At the DFT-PBEsol level, orthorhombic InGe₂Te₃ [Immm] (-1.5% biaxial strain parallel to (001)) shows a volume of 26 Å³/atom.